Compound	Symmetry	System	Functional	Remark	Result	experiment
Mg2Cd4ZnHgTe8	Imm2	-	DFT (PBE)	-	formation energy per atom -0.52 eV per atom	-
orthorhombic CuCoO₄	Cmmm	-	DFT (PBEsol)	-	a-axis length 6.043 Å; cell parameter along the b axis 6.195 Å; c lattice constant 2.903 Å	-
aurivilliusite (Hg₂OI)	-	-	PBE+D3(BJ)	-	mean interlayer d-spacing 3.265 Å	-
rutile VO₂(100)	P4₂/mnm	11.4 Å film	BLYP	doubtful	density of states N(E) averaged over approximately EF ± 0.2 eV 0.708 states/eV per atom	-
rocksalt SnP(001)	Fm-3m	16.8 Å film	DFT (PBE)	-	work function φ 4.34 eV	-
cubic SnIn₃	Fm-3m	-	DFT (PBE)	doubtful: the cell and its end members may not have kept one structure	mixing energy relative to In and Sn in the Im-3m structure -18.52 meV/atom	-
monoclinic Sn₂Si₇Ge	Cm	-	DFT (LDA)	-	hole eff. mass (directional harmonic avg.) 0.163 mₑ	-
monoclinic Ga₂O₃	-	-	DFT (PBE)	-	calculated Eg (direct) 2.335 eV	smallest direct gap = 4.9 eV (β, ARPES)
rhombohedral Fe₄Mn₃	R-3m	cobalt replacing iron (next to 1 Fe and 7 Mn), 6.25% Co	DFT (PBEsol)	-	density of states N(E) averaged over approximately EF ± 0.4 eV 1.258 states/eV per atom; spin polarization P close to the Fermi level 39.06 %; total magnetization of the cell 44.64 Bohr magnetons; maximum local spin moment 1.995 Bohr magnetons	-
trigonal PdTeSe	P3m1	-	DFT (LDA)	-	density of states N(E) averaged over approximately EF ± 0.2 eV 0.439 states/eV per atom; mean Fermi velocity ⟨vF⟩ 5.904 10⁵ m/s	-
tetragonal CaCO(100)	I4mm	9.0 Å film	PBE+D3	-	work function φ 2.63 eV	-
MoWSi₄	-	(010) surface slab, about 8 Å thick ({001} on the underlying tetragonal axes)	DFT (PBEsol)	doubtful	density of states N(E) averaged over approximately EF ± 0.2 eV 0.509 states/eV per atom	-